First-principles data

crystal	space group	system	functional	mean outward shift of the defect site's first shell of neighbours [Å]	largest shift of a host atom [Å]
CuBa2GeSi2	#69	V_Cu^{×} center, 24-atom cell	r2SCAN	0.105	0.125
In6As5Sb	#2	V_In^{×} center (next to 6 As), 24-atom cell	PBEsol	0.048	0.199
InGa7As2Sb6	P1	neutral Sb vacancy (site 1 of 6), 32-atom cell	r2SCAN	-0.319	1.034
copper(III) oxide	#65	V_Cu^{×} center (site 1 of 3), 30-atom cell	r2SCAN	0.144	0.156